| Compound | Symmetry | Functional | Remark | Result |
|---|---|---|---|---|
| SrTiF$_{6}$ | R$\bar{3}$ | DFT (PBEsol) | doubtful | CBM effective mass 4.87 m₀ |
| LaNi$_{2}$Ge | R$\bar{3}$m | DFT (PBEsol) | - | average v$_{F}$ 4.080 10⁵ m/s; arithmetic mean of the Voigt and Reuss shear moduli 30.20 GPa; Hill-averaged Young's modulus 82.47 GPa; stiffness matrix element C11 183.5 GPa; stiffness matrix element C12 68.76 GPa; stiffness matrix element C13 70.89 GPa |
| V5Zn | Cmmm | DFT (PBEsol) | - | polycrystalline P-wave velocity 6.080 km s⁻¹; aggregate shear-wave velocity V$_{S}$ 2.824 km s⁻¹; elastic Debye temperature θ$_{D}$ 402.7 K |
| Sc3Ir2Ag | Cmmm | HSE12 | - | calculated bandgap 0.0 eV |
| PbNb$_{2}$O$_{6}$ | C2/m | r2SCAN meta-GGA | - | CBM effective mass 1.00 m₀ |
| MoCu$_{2}$Al | P6$_{3}$/mmc | SevenNet-0 (machine-learned potential) | without LO-TO splitting | highest Γ-point phonon frequency 299 cm-1 |
| ordered Mg$_{0.75}$Zn$_{0.25}$O | P4/mmm | RPA@r2SCAN | - | relative energy vs. the Pm$\bar{3}$m polymorph -3.09 meV/atom |
| BeCd$_{4}$S$_{5}$ | I$\bar{4}$m2 | PET-OMAD-S (machine-learned potential) | - | volume 22 Å^3/atom |
| Hf$_{2}$WGa$_{3}$ | R$\bar{3}$m | PET-OMAD-S (machine-learned potential) | without LO-TO splitting | highest Γ-point phonon frequency 313 cm-1 |
| HfSi2Ge3N8 | C2/m | SevenNet-l3i5 (machine-learned potential) | - | formation enthalpy -0.5 eV/atom |
| C$_{2}$Si$_{3}$ | Cm | HSE06 hybrid DFT | - | DOS within ~0.4 eV of E$_{F}$ 0.161 states/eV per atom |
| Y2Co4SiGeAs2 | Amm2 | PET-OMat-S (machine-learned potential) | - | arithmetic mean of the Voigt and Reuss shear moduli 57.87 GPa; Hill-averaged Young's modulus 150.5 GPa; maximum zone-centre vibrational frequency of the computational cell 383.4 cm-1; E$_{mix}$ (ref. YCo$_{2}$SiAs and YCo$_{2}$GeAs, both I4mm) 0.342 meV/atom; Poisson's ratio (Voigt–Reuss–Hill average) 0.300; polycrystalline P-wave velocity 5.340 km s⁻¹ |